Simulation summary

According to PBEsol on r2SCAN+rVV10 geometries, a free-standing (111) film of 3 cation layers cut from non-polar orthorhombic (Pbcn) ZrO2 (indexed on a 5.0 × 5.6 × 5.2 Å cell, bare) (remark: not checked against measurements; the Pbcn crystal isn't quite a minimum; it may have no barrier to the lower form; only metastable) has an E_surf (mean of both faces) of 1.4 J m-2, a ΔE vs. bulk monoclinic (P21/c) of 842.2 meV per cation and a magnitude of the vacuum-level offset between the two faces of 0.41 eV.